First-principles data

formula; space group; method; remark; result
orthorhombic Ca2ZnBi2; Cmc2_1, No. 36; r²SCAN with spin–orbit coupling; The undoped crystal's own electrons and holes change the coefficient by 10 μV/K or more up to 10¹⁹ per cm³ at 300 K, up to 10²⁰ at 600 K and up to 10²⁰ at 900 K, and the second set's often at heavier doping and lower temperature too. Those values, of which some even have their sign reversed, hang on the overlap, and on giving electrons and holes the same relaxation time. r2SCAN can close a real gap. HSE06 gives these bands no gap; "undoped conductivity σ along lattice vector a divided by scattering time τ at 300 K 9.1 ×10¹⁸ per Ω m s; undoped conductivity σ along lattice vector a divided by scattering time τ at 600 K 12 ×10¹⁸ per Ω m s; undoped conductivity σ along lattice vector a divided by scattering time τ at 900 K 15 ×10¹⁸ per Ω m s; intrinsic electrical conductivity in the b direction divided by the relaxation time at 300 K 3.5 ×10¹⁸ per Ω m s; intrinsic electrical conductivity in the b direction divided by the relaxation time at 600 K 4.4 ×10¹⁸ per Ω m s; intrinsic electrical conductivity in the b direction divided by the relaxation time at 900 K 5.7 ×10¹⁸ per Ω m s"
Ge4Te3Se; R3m; r²SCAN with spin–orbit coupling; The undoped crystal's own electrons and holes change the coefficient by 10 μV/K or more up to 10¹⁹ per cm³ at 600 K and up to 10²⁰ at 900 K, and the second set's often at heavier doping and lower temperature too. Those values hang on the gap, and on giving electrons and holes the same relaxation time. r2SCAN usually makes a gap too narrow. HSE06 gives these bands a gap of 0.42 eV; "intrinsic σ/τ at 300 K 0.016 ×10¹⁸ per Ω m s; intrinsic σ/τ at 600 K 0.64 ×10¹⁸ per Ω m s; intrinsic σ/τ at 900 K 2.7 ×10¹⁸ per Ω m s"
FeSi-type RuSi; P213; r²SCAN with spin–orbit coupling; The undoped crystal's own electrons and holes change the coefficient by 10 μV/K or more up to 10¹⁹ per cm³ at 300 K, up to 10²¹ at 600 K and up to 10²¹ at 900 K, and the second set's often at heavier doping and lower temperature too. Those values, of which some even have their sign reversed, hang on the gap, and on giving electrons and holes the same relaxation time. HSE06 gives these bands a gap of 0.64 eV; "intrinsic σ/τ at 300 K 0.23 ×10¹⁸ per Ω m s; intrinsic σ/τ at 600 K 4.3 ×10¹⁸ per Ω m s; intrinsic σ/τ at 900 K 13 ×10¹⁸ per Ω m s"
rhombohedral YWN3; R3c, No. 161; r²SCAN with spin–orbit coupling; -; "undoped conductivity σ along lattice vector a divided by scattering time τ at 900 K 0.00064 ×10¹⁸ per Ω m s; intrinsic electrical conductivity in the c direction divided by the relaxation time at 900 K 0.00065 ×10¹⁸ per Ω m s"
Ba3CaBi2O9; P-3m1; r²SCAN with spin–orbit coupling; The undoped crystal's own electrons and holes change the coefficient by 10 μV/K or more up to 10¹⁹ per cm³ at 600 K and up to 10²⁰ at 900 K, and the second set's often at heavier doping and lower temperature too. Those values, of which some even have their sign reversed, hang on the gap, and on giving electrons and holes the same relaxation time. r2SCAN usually makes a gap too narrow. HSE06 gives these bands a gap of 1.38 eV; "undoped conductivity σ along lattice vector a divided by scattering time τ at 300 K 0.00013 ×10¹⁸ per Ω m s; undoped conductivity σ along lattice vector a divided by scattering time τ at 600 K 0.070 ×10¹⁸ per Ω m s; undoped conductivity σ along lattice vector a divided by scattering time τ at 900 K 0.69 ×10¹⁸ per Ω m s; intrinsic electrical conductivity in the c direction divided by the relaxation time at 300 K 0.00010 ×10¹⁸ per Ω m s; intrinsic electrical conductivity in the c direction divided by the relaxation time at 600 K 0.054 ×10¹⁸ per Ω m s; intrinsic electrical conductivity in the c direction divided by the relaxation time at 900 K 0.50 ×10¹⁸ per Ω m s"
hexagonal YMgTl; P-62m, No. 189; r²SCAN with spin–orbit coupling; The undoped crystal's own electrons and holes change the coefficient by 10 μV/K or more up to 10²⁰ per cm³ at 300 K, up to 10²⁰ at 600 K and up to 10²¹ at 900 K, and the second set's often at heavier doping and lower temperature too. Those values, of which some even have their sign reversed, hang on the overlap, and on giving electrons and holes the same relaxation time. r2SCAN can close a real gap. HSE06 gives these bands no gap; "undoped conductivity σ along lattice vector a divided by scattering time τ at 300 K 18 ×10¹⁸ per Ω m s; undoped conductivity σ along lattice vector a divided by scattering time τ at 600 K 20 ×10¹⁸ per Ω m s; undoped conductivity σ along lattice vector a divided by scattering time τ at 900 K 24 ×10¹⁸ per Ω m s; intrinsic electrical conductivity in the c direction divided by the relaxation time at 300 K 49 ×10¹⁸ per Ω m s; intrinsic electrical conductivity in the c direction divided by the relaxation time at 600 K 52 ×10¹⁸ per Ω m s; intrinsic electrical conductivity in the c direction divided by the relaxation time at 900 K 60 ×10¹⁸ per Ω m s"
Ag3SbSe2S2; C2; HSE06 with spin–orbit coupling; -; "intrinsic σ/τ at 600 K 9.9e-05 ×10¹⁸ per Ω m s; intrinsic σ/τ at 900 K 0.0065 ×10¹⁸ per Ω m s"
orthorhombic Cu2SiTe2Se; Cmc2_1, No. 36; HSE06 with spin–orbit coupling; -; "intrinsic σ/τ at 600 K 0.00090 ×10¹⁸ per Ω m s; intrinsic σ/τ at 900 K 0.035 ×10¹⁸ per Ω m s"
tetragonal CuGa2AsS2; I-4m2, No. 119; HSE06 with spin–orbit coupling; -; "undoped conductivity σ along lattice vector a divided by scattering time τ at 600 K 6.2e-05 ×10¹⁸ per Ω m s; undoped conductivity σ along lattice vector a divided by scattering time τ at 900 K 0.0051 ×10¹⁸ per Ω m s; intrinsic electrical conductivity in the c direction divided by the relaxation time at 600 K 5.1e-05 ×10¹⁸ per Ω m s; intrinsic electrical conductivity in the c direction divided by the relaxation time at 900 K 0.0041 ×10¹⁸ per Ω m s"
rhombohedral Sb2SeS2; R-3m, No. 166; HSE06 with spin–orbit coupling; -; "undoped conductivity σ along lattice vector a divided by scattering time τ at 600 K 0.0061 ×10¹⁸ per Ω m s; undoped conductivity σ along lattice vector a divided by scattering time τ at 900 K 0.14 ×10¹⁸ per Ω m s; intrinsic electrical conductivity in the c direction divided by the relaxation time at 600 K 0.0017 ×10¹⁸ per Ω m s; intrinsic electrical conductivity in the c direction divided by the relaxation time at 900 K 0.038 ×10¹⁸ per Ω m s"
rhombohedral NaTaN2; R-3m, No. 166; r²SCAN with spin–orbit coupling; -; "undoped conductivity σ along lattice vector a divided by scattering time τ at 900 K 0.0011 ×10¹⁸ per Ω m s; intrinsic electrical conductivity in the c direction divided by the relaxation time at 900 K 0.00028 ×10¹⁸ per Ω m s"
monoclinic CaP7; P2_1/c, No. 14; r²SCAN with spin–orbit coupling; The undoped crystal's own electrons and holes change the coefficient by 10 μV/K or more up to 10¹⁸ per cm³ at 900 K, and the second set's often at heavier doping and lower temperature too. Those values hang on the gap, and on giving electrons and holes the same relaxation time. r2SCAN usually makes a gap too narrow. HSE06 gives these bands a gap of 1.62 eV; "intrinsic σ/τ at 600 K 7.3e-05 ×10¹⁸ per Ω m s; intrinsic σ/τ at 900 K 0.0058 ×10¹⁸ per Ω m s"